DFT results

* reaction HCOOH* → HCO* + OH* on Mo(110) precovered with 1.7 PhEt per nm², 1.75 nm² cell, PhEt: ethylbenzene: harmonic transition-state theory on optB88-vdW//rev-vdW-DF2 (remark: the same calculation in rev-vdW-DF2 missed its lab check on clean surfaces' barriers; the search may have missed a lower arrangement of the layer; any barrier to entering the layer is left out) log10 of the reaction probability per collision from the gas (300 °C, if the layer doesn't block it) 0.0
* reaction Ru(C6H6)(chd)* → Ru(cyclo[CH2CHCHCHCHCH])(C6H6)* + H* on Ru(0001) precovered with 7.5 H per nm², 1.59 nm² cell, chd: 1,3-cyclohexadiene: harmonic transition-state theory on r2SCAN+rVV10//rev-vdW-DF2 (remark: the same calculation in rev-vdW-DF2 missed its lab check on clean surfaces' barriers; any barrier to entering the layer is left out; may be too fast, as any rise to the separated fragments isn't counted) log10 of the reaction probability per collision from the gas (300 °C, if the layer doesn't block it) 0.0